Within PBE+D3(BJ), Cd4S3Se (R3m) is found to have a hole effective mass (harmonic mean over directions) of 0.306 m_e.
Cd3MgSn2O8 (Pm) was studied in PW91 (remark: doubtful), where its hole effective mass (harmonic mean over directions) equals 3.044 m_e.
monoclinic ordered Y3Sc0.5In0.5N4 (P2/m, monoclinic) (+1% biaxial strain in the (001) plane, other dimensions held) was studied in DFT-PBE, where its hole effective mass (harmonic mean over directions) equals 0.438 m_e, its strain energy Es equals 3.319 meV/atom and its avg. in-plane stress (+ = tension) equals 3.890 GPa.
Within DFT-PBE, monoclinic ordered In0.75Ga0.25P (Cm, monoclinic) (+1% biaxial strain in the (100) plane, other dimensions held) is found to have a hole effective mass (harmonic mean over directions) of 0.120 m_e, a strain energy Es of 2.244 meV/atom and an avg. in-plane stress (+ = tension) of 1.460 GPa.
C-type Lu2Si2O7 (+1% biaxial strain in the (001) plane) was studied in optB88-vdW (remark: doubtful), where its hole effective mass (harmonic mean over directions) equals 2.539 m_e.
Within DFT (LDA), cubic ordered Sn0.5Si0.5O2 (F-43m, cubic) (remark: doubtful) is found to have a hole effective mass (harmonic mean over directions) of 2.114 m_e.
Ruddlesden-Popper Sr2TiO4 (I4/mmm) (-1% biaxial strain in the (110) plane) was studied in DFT-PBE (remark: doubtful), where its hole effective mass (harmonic mean over directions) equals 1.514 m_e.
Within WC, orthorhombic ordered Hf0.5Ti0.5NCl (Pmm2, orthorhombic) (remark: doubtful) is found to have a hole effective mass (harmonic mean over directions) of 0.407 m_e.
Within DFT-r2SCAN, hexagonal LaYBr3Cl3 (P-6, hexagonal) (remark: doubtful) is found to have a hole effective mass (harmonic mean over directions) of 1.050 m_e.
Within GLLB-SC, monoclinic YSc2GaN4 (Cm, monoclinic) (at 16 GPa) is found to have a hole effective mass (harmonic mean over directions) of 0.599 m_e.
orthorhombic ordered AlSe0.5S0.5 (Pmn21, orthorhombic) was studied in WC, where its hole effective mass (harmonic mean over directions) equals 0.971 m_e.
trigonal Ga2AlP3 (P3m1, trigonal) was studied in GLLB-SC, where its hole effective mass (harmonic mean over directions) equals 0.283 m_e.